Calculated properties

compound & space group & system & theory & surface energy [J m⁻²] \\
\hline
Ca3P3Pt2 & Cmcm & (010) facet & r2SCAN & 0.74 \\